Calculations on trigonal Pb2SnSSe2(11-20) surface [P-3m1] (slab thickness = 8.5 Å) with GGA-PBEsol yield an E_vac − E_CBM of 3.63 eV.